Simulation summary

HSE06 gives a (110) thin film of ordered Sr0.5Ca0.5Ag (≈11 Å thick, Ca → Mg substitution at the outermost Ca sites) a theoretical energy band gap of 0.0 eV. PBEsol gives CaPd2SiP in #107 a theoretical energy band gap of 0.0 eV. HSE06 gives CeY3Rh4P4 in C2 a theoretical energy band gap of 0.0 eV. When Zn2GeO4 (R-3) is measured, the band gap is 4.68 eV. GAM predicts that cubic spinel zinc germanate has a theoretical energy band gap of 1.9 eV. HSE06 gives the (110) surface of W5Mo in C2/m (12.0 Å film) a theoretical energy band gap of 0.0 eV. HSE06 gives the (100) surface of BaRuRhP2 in I-4m2 (5.9 Å film) a theoretical energy band gap of 0.0 eV. HISS predicts that ZrTiN in #59 has a theoretical energy band gap of 0.0 eV. HSE06 gives Sc5Ag4Zn in #123 a theoretical energy band gap of 0.0 eV. r2SCAN gives the (110) surface of LiScPdSn in F-43m (4.6 Å film) a theoretical energy band gap of 0.2 eV. r2SCAN+D3(BJ)-ATM predicts that Ba3Sr2In4 in #164 has a theoretical energy band gap of 0.0 eV. HSE06 predicts that a (11-20)-oriented surface of In2CuAu3Sn3 in #156 (9.2-Å-thick slab) has a theoretical energy band gap of 0.0 eV. In the lab, BAs (F-43m) shows a band gap of 1.8 eV (approximate value). LAK predicts that cubic boron arsenide in #216 has a theoretical energy band gap of 1.7 eV.